Simulation summary

[r2SCAN+rVV10] Mn1 Mo1 Ni2 Ti4 (space group P4/mmm, #123): density of states within about 0.2 eV of the Fermi energy = 0.670 states/eV per atom
[DFT-LDA] Pt6 Ti1 Y1 (space group P4/mmm, #123), [110], [001] shear strain component = +3.38%: density of states within about 0.2 eV of the Fermi energy = 0.488 states/eV per atom
[r²SCAN] La3 Li2 Sn2 (space group Immm, #71), +2.4% biaxial (001) strain at constant perpendicular cell length: density of states within about 0.2 eV of the Fermi energy = 0.887 states/eV per atom, E(ε) − E(0) = 9.840 meV atom⁻¹, mean in-plane normal stress in the tension-positive convention = 2.292 GPa
[GGA-PBEsol] Co3 Ni1 (space group P-6m2, #187): density of states within about 0.2 eV of the Fermi energy = 0.982 states/eV per atom, ⟨vF⟩ = 3.000 10⁵ m/s, spin polarization near the Fermi level = -68.59 %, largest local magnetic moment (spin contribution) = 1.618 Bohr magnetons, magnetocrystalline anisotropy energy (MAE, easy axis positive) = 0.016 meV atom⁻¹, uniaxial magnetocrystalline anisotropy constant Ku (positive for easy axis) = 0.253 MJ/m³
[DFT-LDA] Cu1 Ir1 Mo1 W1 (space group Pmm2, #25): density of states within about 0.2 eV of the Fermi energy = 0.685 states/eV per atom, ⟨vF⟩ = 4.060 10⁵ m/s
[r²SCAN] RhCo3Ag3Cu (space group P-4m2), -2.25% biaxial strain in the (110) plane, other dimensions held: density of states within about 0.2 eV of the Fermi energy = 0.812 states/eV per atom, spin polarization near the Fermi level = -68.53 %, largest local magnetic moment (spin contribution) = 2.038 Bohr magnetons
[HISS] Ca2NiAu3Ga4 (space group P-4m2), +3.6% biaxial strain in the (100) plane (remark: doubtful): density of states within about 0.2 eV of the Fermi energy = 0.353 states/eV per atom, E(ε) − E(0) = 15.06 meV atom⁻¹
[OFR2] C1 Zr2 (space group P-3m1, #164), lattice parameters set to Ti2C values: density of states within about 0.2 eV of the Fermi energy = 0.693 states/eV per atom, ⟨vF⟩ = 3.812 10⁵ m/s
[LDA (VWN)] Bi1 In2 Ni3 (space group P6/mmm, #191), (0001)-plane biaxial strain: +1.5%: density of states within about 0.2 eV of the Fermi energy = 0.742 states/eV per atom
[PBEsol+SOC] Fe1 Pt3 (space group P4/mmm, #123) (remark: not the ground state): density of states within about 0.2 eV of the Fermi energy = 1.029 states/eV per atom, largest local magnetic moment (spin contribution) = 2.850 Bohr magnetons, maximum absolute m_orb over all atomic sites = 0.072 Bohr magnetons [measured: Fe1 Pt3 (Pm-3m): ordered moment = 3.3 μB (for Fe)]
[OFR2] Cr1 Mo1 N4 Ti2 (space group R3m, #160): density of states within about 0.2 eV of the Fermi energy = 0.452 states/eV per atom, spin polarization near the Fermi level = 7.69 %, largest local magnetic moment (spin contribution) = 2.440 Bohr magnetons
[r²SCAN] Al1 Cu2 Rh1 Sc4 (space group R-3m, #166): density of states within about 0.2 eV of the Fermi energy = 0.586 states/eV per atom